Simulation summary

Q: What does HSE06 hybrid DFT give for a Ta_{Nb} center (next to 2 Mo, 4 Nb and 2 W) in Nb2WMo4 [No. 42] (12.5% Ta substitution)?
A: The density of states within about 0.4 eV of the Fermi energy is 0.447 states/eV per atom.

Task: estimate the MS0 result for a (100) slab of YZrAs (with a thickness of about 8 Å, orientation given in the ordered crystal's own axes).
Answer: density of states within about 0.2 eV of the Fermi energy 1.119 states/eV per atom